| compound | symmetry | theory | threshold energy for direct absorption of 1 per micrometer [eV] | calculated absorption threshold measured from the band-gap energy [eV] | threshold energy for direct absorption of 10 per micrometer [eV] | direct optical absorption coefficient α at λ = 589 nm [per μm] | photovoltaic efficiency limit of a 0.5 μm film from direct optical transitions [%] |
|---|---|---|---|---|---|---|---|
| Ni2(TeO3)Cl2 | P21/m | r²SCAN+U+rVV10 shifted to the HSE06 gap | 3.95 | 0.24 | 4.70 | 0.00 | 0.1 |
| CsRb2UCl6 | P2_1/c | r²SCAN+U shifted to the HSE06 gap | 3.28 | 0.40 | 3.35 | 0.00 | 2.0 |
| C$_8$H$_9$F$_8$N$_4$NiSb | P4/nmm | r²SCAN+rVV10 shifted to the HSE06 gap | 3.86 | 0.20 | 4.72 | 0.00 | 0.2 |
| La2MgO4 | Cmce | r²SCAN shifted to the HSE06 gap | 5.52 | 0.85 | 6.01 | 0.00 | 0.0 |
| C$_5$H$_8$N$_2$O$_2$ | Pnma | r²SCAN+rVV10 shifted to the HSE06 gap | 3.82 | 0.03 | 3.84 | 0.00 | 0.2 |
| C16H22O10Pb2 | P-1 | r²SCAN+rVV10 shifted to the HSE06 gap | 4.55 | 0.02 | 4.61 | 0.00 | 0.0 |
| Sr2RhH7 | C2/c | r²SCAN shifted to the HSE06 gap | 3.99 | 0.31 | 4.46 | 0.00 | 0.1 |
| tetragonal Ca$_3$Mn$_2$Ge$_3$O$_{12}$ garnet | - | r²SCAN+U shifted to the HSE06 gap | 2.87 | 0.00 | 2.99 | 0.00 | 4.2 |